C1 Lu3 (#71), in the Y₃C lattice by r2SCAN meta-GGA (remark: without LO-TO splitting) → highest Γ-point phonon frequency 385 1/cm
rhombohedral perovskite BiAlO₃ by SG4 → cell volume per atom 10.9 Å³/atom
Cu3 Si4 (#139) by PET-OMat-S (machine-learned potential) → cell volume per atom 13.7 Å³/atom
Br1 H1 Se1 Tl2 (#11), (001)-plane biaxial strain: +2.4% by M05-2X → calculated band gap 4.41 eV